Computed values

L10 FePd (P4/mmm), no spin by DFT-PBEsol -> near-Fermi-level density of states (DOS, window half-width ≈ 0.4 eV) 2.188 states/eV per atom, relative energy vs. the run started from ferromagnetic order 723.2 meV per Fe atom
Zn2SeTe (P-6m2) by MACE-MPA-0 (machine-learned potential) -> V/N 21.7 Å³/atom